triclinic AuGaTe2 (P1, triclinic) by rVV10 → volume 29 Å³/atom
cubic Be3HgTe4 (P-43m, cubic), -3% biaxial strain in the (110) plane by DFT-LDA → lowest optical phonon at the zone centre (negative if imaginary) 49.73 cm⁻¹
cubic TiIrZnAl (F-43m, cubic), -3% uniaxial strain along [111] by DFT (PBEsol) → theoretical smallest direct gap 0.933 eV
tetragonal SrLaNb2O6 (I-42m, tetragonal) by r2SCAN meta-GGA → density of states within about 0.2 eV of the Fermi level 0.359 states/eV per atom